Calculated properties

1. Na2TaNbO6 in Fm-3m, -1% uniaxial strain along [110]: PBEsol calculated VBM–CBM gap 1.88 eV
2. ordered HgSe0.25S0.25Te0.5 in P4/mmm, in the Pb4SeSTe2 lattice: r2SCAN+rVV10 calculated VBM–CBM gap 0.00 eV
3. BiSbSeTe2, sheet: PBE calculated VBM–CBM gap 0.73 eV
4. CdMnSe2 in Pm, under biaxial strain of +3% in the (100) plane: LDA calculated VBM–CBM gap 0.75 eV